Compound, Symmetry, Theory, Formation energy [eV/atom]
AlIrO₆Sr, P-31c, SevenNet-0 (machine-learned potential), -1.81
In₄PS₄Sb₃, Cm, PET-OMAD-S (machine-learned potential), -0.31